DFT results

| crystal | space group | method | remark | magnetization M [μ_B/atom] |
|---|---|---|---|---|
| ZrPd$_2$P$_2$ (zirconium palladium phosphide) | P$\bar{3}$m1, #164 | r2SCAN meta-GGA | - | 0.00 |
| CdHgTeS | R3m, #160 | HSE06+D3 | - | 0.00 |
| Sr4SeS3 | C2/m | r2SCAN meta-GGA | - | 0.00 |
| Y-Co compound Y$_2$Co$_3$ | Cmce, #64 | r2SCAN+rVV10 | - | 0.00 |
| black phosphorus (P) | Cmce | r2SCAN meta-GGA | - | 0.00 |
| ZnSnF$_6$ (zinc hexafluorostannate) | R$\bar{3}$, #148 | r2SCAN meta-GGA | - | 0.00 |
| Sr-Ag compound SrAg | Cmcm, #63 | r2SCAN meta-GGA | - | 0.00 |
| SrCd$_3$O$_4$ (strontium cadmium oxide) | Cmmm, #65 | r2SCAN meta-GGA | - | 0.00 |
| ScMoSi (scandium molybdenum silicide) | Pnma, #62 | r2SCAN meta-GGA | - | 0.00 |
| La$_4$SiO$_2$ | Cmcm, #63 | r2SCAN meta-GGA | the magnetic order is undecided | 0.00 |
| Y2GeAs | R-3m | r2SCAN+rVV10 | - | 0.00 |
| Ba$_2$BiSb$_2$ (barium bismuth antimonide) | Immm, #71 | r2SCAN+rVV10 | - | 0.00 |